Calculations on Li<sub>2</sub>S [Pnma] (biaxially strained by -1.5% in the (100) plane, cell otherwise fixed) with PBEsol+D3(BJ) yield a calculated bandgap of 3.79 eV.